Q: What does rev-vdW-DF2 give for CCHCHCH(C)O(a) → CCHCHCHO(a) + C(a) on the ruthenium (101̄1) surface (remark: not checked against measurements)?
A: The reaction energy relative to isolated adsorbed species, without coadsorbate interactions is -1.20 eV.

Q: What does r²SCAN+rVV10 give for the reaction O-H* + MoO2(acac)2 → O-MoO(OH)(acac)2* (MoO2(acac)2 = bis(acetylacetonato)dioxomolybdenum) on amorphous WO₃ slab with a surface OH density of 4.1 per nm², modeling the native oxide on tungsten (1.46 nm² cell) (remark: not checked against measurements; one patch of a glass that a learned potential made)?
A: The ΔEr for forming the adsorbed products from the non-interacting reactants is -0.84 eV.

Q: What does r²SCAN+rVV10 give for the reaction BuSH → SBu* + H* (by S-H scission; BuSH = butanethiol) on bare Ta(110) (1.23 nm² cell) (remark: not checked against measurements)?
A: The reaction energy with the products still adsorbed and the surface annealed, referenced to the separated reactants is -4.82 eV.

Task: estimate the r²SCAN+rVV10 result for the reaction [C4H10O3P]* + Ru(PhEt)(Et-chd) → [C4H10O3P]Ru(PhEt)* + Et-chd (Ru(PhEt)(Et-chd) = (1-ethyl-1,4-cyclohexadiene)(ethylbenzene)ruthenium) at a full inhibitor layer of butylphosphonic acid (bound by BuPO3H2 + OH* → PC4H10O3* + H2O; 3.4 per nm²), less one molecule per cell, on amorphous SiO₂ with 4.1 OH/nm² (1.45 nm² cell) (remark: not checked against measurements; a spectator ligand has slipped on or left its metal; one patch of a glass that a learned potential made; the separated products may be too high; the slab has a lower form).
Answer: reaction energy from the separated reactants to the separated products 2.41 eV

Q: What does rev-vdW-DF2 give for the reaction TiBr* + H* → Ti* + HBr* on Si-terminated C49-TiSi2(021) (axes a < c < b) (remark: this method puts whole depositions too far uphill)?
A: The reaction energy relative to isolated adsorbed species, without coadsorbate interactions is 2.38 eV.

Q: What does optB88-vdW//rev-vdW-DF2 give for IrF₅(a) → IrF₄(a) + F(a) on the Ir(211) facet (remark: this method puts whole depositions too far uphill)?
A: The reaction energy relative to isolated adsorbed species, without coadsorbate interactions is -0.77 eV.

Task: estimate the optB88-vdW//rev-vdW-DF2 result for the reaction iPr-amd* → CH3CH(CH2)NC(CH3)NCH(CH3)CH3* + H* on Co/Si-terminated CoSi(100) (iPr-amd: N,N'-diisopropylacetamidinate) (remark: not checked against measurements).
Answer: reaction energy relative to isolated adsorbed species, without coadsorbate interactions 0.11 eV

Task: estimate the optB88-vdW//rev-vdW-DF2 result for the reaction Ti(N(CH3)2)(NH2)(Cp)* → Ti(N(CH3)2)(Cp)* + NH2* on N/Ti-terminated TiN(100) (remark: this method puts whole depositions too far uphill).
Answer: reaction energy relative to isolated adsorbed species, without coadsorbate interactions 1.10 eV

Q: What does RPBE//rev-vdW-DF2 give for CH₃NH(a) → CH₃N(a) + H(a) on the Cu(111) facet (remark: not checked against measurements)?
A: The reaction energy relative to isolated adsorbed species, without coadsorbate interactions is 0.38 eV.

Q: What does rev-vdW-DF2 give for H transfer to the surface, AlH₂(N(CH₃)₂)* → AlH(N(CH₃)₂)* + H*, on Al/Co-terminated CoAl(110) (remark: this method puts whole depositions too far uphill)?
A: The reaction energy relative to isolated adsorbed species, without coadsorbate interactions is -0.16 eV.

Task: estimate the optB88-vdW//rev-vdW-DF2 result for breakdown of Co(CO)(NO) already adsorbed on Co/Si-terminated CoSi₂(110) into Co(CO)* and NO* (remark: this method puts whole depositions too far uphill).
Answer: reaction energy relative to isolated adsorbed species, without coadsorbate interactions -0.82 eV

Task: estimate the rev-vdW-DF2 result for the reaction HI* → H* + I* on Ni-terminated δ-Ni2Si(100) (axes b < a < c) (remark: not checked against measurements).
Answer: reaction energy relative to isolated adsorbed species, without coadsorbate interactions -1.50 eV